Calculations on the band of the rock of CH3 bonded to Si (the lower in wavenumber of 2 such; 3 modes per cell) at the reacting site after the step O-H* + SiMe3(NC4H8) → O-SiMe2(NC4H8)* + CH4 on α-cristobalite SiO2(101) with 4.9 single silanols per nm² (1.6 nm² cell) with r2SCAN+rVV10 (remark: the product may have lower forms; less sure, as it couples to atoms that were held) yield a portion of the band attributable to the stated motion of 45 %.